Formula, System, Theory, Remark, Shortest bond length O-Zr [Å], Longest bond length O-Zr [Å], Bond length O-Si (to the adsorbate) [Å]
(-111)-oriented monoclinic ZrO2 after surface hydroxylation (4.5 × 10¹⁴ OH/cm² in bridging sites), "surface O atom (bonded to 3 Zr, and to Si of the adsorbate; 0.7 Å below the adsorbate-free surface's top heavy atom) beside reacted SiH2I2 (split into SiH2 (on O and Zr), I (on Zr) and I (with no bond to the surface)), θ = 0.75 nm⁻²", r2SCAN+rVV10, other products may be lower, 2.14, 2.65, 1.64